DFT results

| Compound | Symmetry | Case | Method | Remark | Substitutional energy [eV] |
|---|---|---|---|---|---|
| Sn<sub>2</sub>BiTaO<sub>6</sub> | R3 | Ga substitutional on Sn (Ga<sub>Sn</sub>) (site 2 of 2), 1/8 substitution | r2SCAN+rVV10 | - | 0.57 |
| TcSi | P2<sub>1</sub>3 | Zn substitutional on Si (Zn<sub>Si</sub>), 1/16 substitution | r²SCAN | - | 1.57 |
| CuAlS2 | P-4m2 | Zn substituting for Cu, 1 in 16 | PBEsol | doubtful | 1.01 |
| PbFCl-type EuOCl | P4/nmm | N substitutional on O (N<sub>O</sub>), 1/8 substitution | SevenNet-0 (machine-learned potential) | - | 4.60 |
| Sc3NiGa3Ge2 | P31m | Si substituting for Ge, 1 in 6 | r²SCAN | - | 0.06 |
| Ni<sub>8</sub>AgCu<sub>3</sub>Sn<sub>4</sub> | P4/mmm | Sb substitutional on Sn (Sb<sub>Sn</sub>) (next to 4 Ag, 2 Cu and 8 Ni), 1/8 substitution | optB86b-vdW | doubtful: it includes the strain energy of another functional's geometry | 0.31 |
| ordered Sn<sub>0.4375</sub>Ge<sub>0.125</sub>Si<sub>0.4375</sub> | P2 | Ga substitutional on Sn (Ga<sub>Sn</sub>) (site 4 of 5), 1/14 substitution | SevenNet-l3i5 (machine-learned potential) | - | -0.30 |
| GaBP2 | P3m1, no. 156 | Zn atom occupying a B lattice site (site 2 of 2), 1 in 8 | vdW-DF-cx | doubtful: it includes the strain energy of another functional's geometry | 0.12 |